DFT (PBEsol) gives Sc-doped Pbcn HfO2 (6.25 cat.% Sc) with compensating O vacancies on 1.56% of O sites (in-plane lattice fixed to the polar phase's (111) plane at +3% biaxial strain, most stable orientation of this phase, one Hf30Sc2O63 special quasirandom structure) (remark: not checked against measurements) a theoretical energy gap (counting any defect levels) of 3.94 eV.

rev-vdW-DF2//r2SCAN+rVV10 predicts that the reaction InCl(g) → InCl* (adsorption of a growth species) on clean GaSb(110) (1.58 nm² cell) (remark: not checked against measurements) has an adsorption energy E_ads (negative if bound) of -1.29 eV.

CCSD(T)//ωB97X-D3(BJ) gives the gas-phase dissociative ionization e⁻ + HfEt(NMe2) → HfEt + NMe2⁺ (rearranged) + 2 e⁻ (remark: not checked against measurements; the spin-orbit correction may lower a closed shell slightly too much) a thermodynamic threshold energy at 0 K of 9.86 eV.

rev-vdW-DF2 gives the I dissociation step SiIN(C(CH3)(NCH(CH3)2))(CH(CH3)2)(ad) → SiN(C(CH3)(NCH(CH3)2))(CH(CH3)2)(ad) + I(ad) on the Co/Si-terminated CoSi2(110) slab (remark: this method missed its lab check; the barrier may be too low, as DFT didn't follow the whole path) an activation energy (E_a) relative to the adsorbed reactant state of 0.23 eV.

rev-vdW-DF2 gives the band of the Si-O stretch of OH bonded to Hf and Si (one mode per cell) at the reacting site before the step O-H* + O-HfCl3* → (O)2HfCl2* + HCl (earlier: HfCl4 binds at O-H and loses Cl as HCl) on Si(100)-(2×1) with coadsorbed OH and H (one pair per dimer, all OH along one edge of the dimer row) (lateral cell size 1.2 nm²) a ν̃_harm of 688 1/cm.

harmonic transition-state theory on rev-vdW-DF2 gives the reaction Cu(hfac)(cod)* → Cu(cyclo[CH2CH2CHCHCH2CHCHCH])(hfac)* + H* on Al-terminated θ-CuAl2(001) precovered with 21.9 Cu per nm² (1.83 nm² cell, cod: 1,5-cyclooctadiene, hfac: hexafluoroacetylacetonate) (remark: this method missed its lab check on clean surfaces' barriers; the barrier may be far too high, as the path may not begin at the reactant's lowest pose; counts from the reactant's rearranged layer; the top may be too high, as its layer is in a higher form than the reactant's; the layer is metastable; may be too fast, as any rise to the separated fragments isn't counted) a log10 of the probability of reaction per surface impingement from the gas at 300 °C of 0.0.

r2SCAN-D4/SMD//B3LYP-D4 predicts that the reaction of aqueous F⁻ and NH4⁺ with Si(SiH3)(OH)2-H that breaks its Si-H bond (a cluster representing silicon) (3 extra explicit H2O, [preassociated etchant] = 1 M, associative mechanism) (remark: this method missed its lab check) has an activation free energy at 25 °C (largest rise from the reactants or any earlier minimum) of 41.5 kJ/mol and a common logarithm of the transition-state theory (TST) rate per bond per second with 1 molar pre-associated etchant at 25 °C of 5.5.

r2SCAN on HSE06 geometries predicts that the magnesium–fluorine complex (Mg_Al–F_O) in α-Al2O3 (space group R-3c) (charge +1, spin 1/2, about C1 symmetry, nucleus: Al with 6 O at 1.85 to 1.95 Å, 1.94 Å from the atom with the most spin) (remark: HSE06, which gave the structure, may spread the hole too far) has a ²⁷Al quadrupolar coupling constant of 3.30 MHz and a ∫(ρ↑ − ρ↓) dV over the atom's Voronoi cell of -0.005 electrons.

r2SCAN ΔSCF gives the sulfur–beryllium complex (S_N–Be_Ga) in wurtzite GaN (charge 0, atom: S with 1 Be at 2.14 Å and 3 Ga at 2.24 to 2.25 Å, part of the defect) (remark: such values missed their lab check, which had only other elements) a S 2p binding energy minus that of sulfur substituting for nitrogen in charge state +1 of -0.74 eV, a S 2p initial-state CLS vs. S_N (q = +1) of -0.79 eV and a S 2p XPS shift due to final-state effects (referenced to sulfur substituting for nitrogen in the +1 charge state) of 0.05 eV.

DD-PBE0 on HSE06 geometries gives C on O's site next to Lu on Hf's site in monoclinic HfO2 (space group P21/c) (charge 0, spin 1/2, on the O site with 3 Hf at a mean 2.08 Å, about C1 symmetry, nucleus: Lu with 6 O at 2.15 to 2.33 Å, part of the defect, 2.86 Å from the atom with the most spin) (remark: the isotropic part lacks core polarization) an isotropic ¹⁷⁵Lu hyperfine coupling a of -9.91 MHz and an anisotropic ¹⁷⁵Lu hyperfine constant b (A∥ = a + 2b) of -1.07 MHz.

r2SCAN meta-GGA gives B trapped at a vacancy in Ta (space group P42/mnm) (the lowest of the inequivalent Ta sites, B next to 10 Ta) a net Bader charge of boron of -1.27 e and a B Bader volume of 14.6 Å³.

rev-vdW-DF2 gives solid Sm(C4H14NSi2)3(thf)2 (C4H14NSi2 has SMILES C[SiH](C)[N-][SiH](C)C) (molecular crystal, space group P21/c, Z = 4 in the primitive cell) a mean Sm-N bond length of 2.325 angstrom, a mean Sm-O bond length of 2.463 angstrom, a shortest intermolecular d(Si···H) of 3.13 angstrom, a shortest nonbonded H...H distance between molecules of 2.15 angstrom and a shortest intermolecular d(C···H) of 2.87 angstrom.

r2SCAN+rVV10//rev-vdW-DF2 gives the reaction Ru(dmpd)2* → Ru(CH3C(CH2)CC(CH2)CH3)(dmpd)* + H* on Ru(10-11) (dmpd: 2,4-dimethylpentadienyl) (remark: this method puts whole depositions too far uphill; close to its periodic image, so may depend on the cell's size) an energy change of the surface reaction, each species adsorbed on its own of -3.91 eV.

r2SCAN+rVV10 on rescaled PBEsol geometries gives a large two-dimensional adatom island on the (111) face of Rh (space group Fm-3m) (0 K equilibrium island shape from the energies of the close-packed square-microfaceted A step, the close-packed triangular-microfaceted B step and the open step parallel to [11-2], unreconstructed) (remark: this method missed its lab check; run without spin, though a magnetic state lies lower) a proportion of the island's total edge length formed by [11-2]-oriented open steps of 4 %.

ωB97M-V/SMD//B3LYP-D4 gives the aqueous cleavage of the In-O bond of In(OH)2(H2O)-OZn(OH)(H2O)2 (a cluster model of an oxide of In, Ga, Zn or Sn, such as IGZO or ITO) by oxalic acid (3 further explicit waters, etchant at 1 mol/L, a path on which the metal first binds the new group) (remark: this method missed its lab check; the metal has fewer neighbors than in many solids, so may react far more easily than its film; the metal may hold too few waters; ωB97M-V's barriers on metals are below measured ones; forms with a further bridge, which can be much lower, were left out) a gas-phase electronic energy component of the Gibbs free energy of activation at 25 °C of 25.7 kJ/mol, a continuum solvation term of the activation Gibbs energy ΔG‡ at 25 °C of 40.5 kJ/mol, a zero-point vibrational energy (ZPVE) contribution to the Gibbs energy of activation at 25 °C of -13.2 kJ/mol, a thermal enthalpy correction to ΔG‡ (excluding ZPE) at 25 °C of 0.3 kJ/mol and an entropy term (-TΔS) of the free energy barrier at 25 °C of -1.9 kJ/mol.

G₀W₀@r2SCAN + r2SCAN+rVV10 relaxation energies predicts that gold incorporated on the indium sublattice (Au_In) in In3AlAs4 (indium aluminum arsenide) (space group P-43m) (ordered phase of the alloy) (remark: spin-orbit coupling matters here, and is left out; less sure for a partly filled d or f shell; a charge may not be stable; not converged with the cell's size; not checked against measurements) has a (2-/-) CTL above the VBM of 1.01 eV.

HSE06 on r2SCAN geometries predicts that a Ga atom (bonded to 5 O; 3.32 Å from the defect) at an O vacancy (charge +2; the missing O was bonded to 4 In; nearest metals In at 2.3 Å, In at 2.4 Å, In at 2.4 Å, Zn at 2.8 Å and In at 3.3 Å) in amorphous oxide with a metal composition of In:Ga:Zn = 1:1:2 (remark: such values missed their lab check; a learned potential made the glass; includes a lasting rearrangement of the glass) has a ⁷¹Ga quadrupolar coupling constant C_Q of 17.0 MHz.

r2SCAN ΔSCF on HSE06 geometries predicts that an N atom (bonded to 1 Si at 1.88 Å and 3 Ga at 1.91 to 1.97 Å; bonded to the added Si; 1.5 Å into the GaN from the interface at the Ga face (0001) of GaN) at a Ga dangling bond (backed by three N) with Si in place of the Ga (charge 0; 0.6 Å into the GaN from the interface at the Ga face (0001) of GaN) in a stack of SiO2 on polar GaN surfaces (remark: atoms' shifts narrowly missed their lab check; one small model of the interface) has an E_B(N 1s, with defect) − E_B(N 1s, same atom without defect) of 0.14 eV.

rev-vdW-DF2 predicts that a WS2 monolayer on a polar CuInP2Se6 monolayer (cells: 2×2 on 1×1, strained to fit: polar layer, polar-layer dipole: away from WS2, contact side: Cu-free) (remark: not checked against measurements; sensitive to the choice of valence shells) has an interlayer E_bind of 17.45 meV/Å^2 and a spacing of the atomic planes bounding the van der Waals gap of 3.350 angstrom.

CCSD(T)//ωB97X-D3(BJ) predicts that gaseous PMe2(NEt2) (name: (diethylamino)dimethylphosphine) (remark: not checked against measurements) has a vertical IE of 8.03 eV and an adiabatic ionization energy of 7.07 eV.

HSE06 on r2SCAN geometries predicts that an O atom (bonded to 4 In; 2.60 Å from the defect) at an O vacancy holding one H (charge +1; as H on metal; the missing O was bonded to 4 In; nearest metals In at 2.1 Å, In at 2.1 Å, In at 2.5 Å, In at 2.9 Å and Zn at 3.7 Å) in amorphous oxide with a metal composition of In:Ga:Zn = 10:1:1 (remark: such values missed their lab check; a learned potential made the glass) has a ¹⁷O NMR quadrupolar coupling parameter C_Q of 1.99 MHz.

ωB97M-V//ωB97X-D3(BJ) gives the gas-phase reaction MoOCl4 + C6H5OH → Mo(OC6H5)(OH)Cl4 (second reactant: a molecular model of a phenolic hydroxyl; surface modeled: an oxidised carbon mask, or a resist) (remark: not checked against measurements) a molar reaction enthalpy Δ_rH at T = 298 K of 34.0 kJ/mol, a ΔG_rxn (100 °C, 1 bar) of 97.2 kJ/mol, a ΔG_rxn (200 °C, 1 bar) of 115.3 kJ/mol, a ΔG_rxn (300 °C, 1 bar) of 133.3 kJ/mol and a ΔG_rxn (400 °C, 1 bar) of 151.2 kJ/mol.

harmonic transition-state theory on r2SCAN+rVV10//rev-vdW-DF2 predicts that the step with initial state cyclo[CCCHCHCH]* and final state CCHCHCHC* on Pt (111) (remark: the same calculation in rev-vdW-DF2 missed its lab check on barriers) has a log10 of the forward rate constant in s⁻¹ at 200 °C of 8.9, a log10 of the forward rate constant in s⁻¹ at 300 °C of 9.7, a log10 of the forward rate constant in s⁻¹ at 400 °C of 10.3 and a log10 of the reverse rate constant in s⁻¹ at 300 °C of -3.6.

PBEsol on r2SCAN geometries gives an extra Ni atom in amorphous Y2O3 (charge +2, Fermi level at mid-gap, mean over cells' lowest sites) (remark: not checked against measurements; a learned potential made the glass; an electronic state is unsure; the glass settled further in some cells) an E_sol vs. bulk Ni of 1.60 eV and a solution energy (atomic Ni reference) of -3.86 eV.

DD-PBE0 on HSE06 geometries predicts that the germanium–germanium complex (Ge_Y–Ge_Y) in cubic Y2O3 (space group Ia-3) (charge +1, spin 1/2, on the Y site with 6 O at a mean 2.28 Å and the Y site with 6 O at a mean 2.28 Å, about C1 symmetry, nucleus: Ge with 3 O at 1.82 to 1.89 Å, part of the defect and with the most spin) (remark: this charge is never the stable one) has a ∫(ρ↑ − ρ↓) dV over the atom's Voronoi cell of 0.499 electrons.

DFT (PBEsol) gives Ba5Sn4O13 (barium tin oxide) (space group I4/mmm) (remark: its symmetry isn't settled) a static dielectric constant (at 0 K) of 20.8.

RPBE on rescaled r2SCAN geometries predicts that a single N atom inserted into amorphous Ru72B28 (averaged over supercells, no ZPE correction) (remark: not checked against measurements; a most stable site has a host atom moved to another place, and a lower one may have been missed; an unconverged hop may be higher; for H in metallic glasses such barriers are mostly above the measured ones; a learned potential made the glass) has a diffusion activation energy of 1.51 eV.

RPBE on r2SCAN geometries predicts that a recoiling B atom in BN (hexagonal BN structure, bonded to 3 N, 192-atom cell at 0 K, at r2SCAN+rVV10's lattice, kicked along [-0.54 -0.46 1 0.4], 43° from pointing at a bonded neighbour, on a line that passes 0.8 Å from the B atom 5.0 Å ahead, one trajectory after a recoil of 32.6 eV) (remark: not checked against measurements) has a max. PE over trajectory frames (perfect lattice taken as zero) of 25.30 eV.

rev-vdW-DF2//r2SCAN+rVV10 predicts that the reaction HCl(g) → Cl(surface) + 1/2 H2(g) on Cl/AlN(10-10) with 8.6 Cl atoms nm⁻² adsorbed on the originally clean surface (lateral cell area of 0.93 nm²) (remark: not checked against measurements; a rebuilt layer, which a real surface needn't reach) has an average reaction energy from zero to this coverage of -0.94 eV.

HSE06 hybrid DFT gives interstitial O in amorphous In-Ga-Zn oxide (In:Ga:Zn = 2:1:3) (at a site where it rests at charge 0 as a peroxide ion, with O bonded to Zn at 2.01 Å, Ga at 2.13 Å, Zn at 2.39 Å, and O bonded to Zn at 1.98 Å, Zn at 2.09 Å, In at 2.50 Å) (remark: a learned potential made the glass; not checked against measurements, and a related check on crystals missed; the RPA puts such levels lower in energy; one site in one model; includes a lasting rearrangement of the glass) a (2-/0) CTL below the CBM of 0.40 eV.

PBE0-D3(BJ)/SMD//B3LYP-D4 predicts that the aqueous cleavage of the Si-Si bond of Si(OH)-Si at a corner of a ten-atom cage cut from silicon and capped with H, as on a (111) face (a cluster model of silicon) by NH2O⁻ (3 further explicit waters, etchant at 1 mol/L, associative path) (remark: this method missed its lab check; no saddle was found, so a constrained structure stands in for it) has a ΔG(separated reactants → TS2) for Si–Si bond cleavage at 25 °C of 24.3 kJ/mol.

LAK on r2SCAN geometries gives an In atom (bonded to 5 O; to 6 O without the defect; 2.10 Å from the defect) at an O vacancy with one H 3.3 Å away (charge -1; as H on metal; the missing O was bonded to 3 In and 1 Zn; the metals nearest to the vacant site are In at 1.7 Å, In at 2.1 Å, In at 2.5 Å, In at 2.7 Å and Zn at 3.7 Å) in amorphous In-Ga-Zn oxide (In:Ga:Zn = 3:1:2) (remark: such values missed their lab check, which had only other elements; a learned potential made the glass; it may ionize in a larger cell; metals trap two of the electrons, and in HSE06 such forms are almost never as stable as charge +1; the sign means little, as η is near 1) a nuclear quadrupole interaction constant C_Q(¹¹⁵In) of 195 MHz.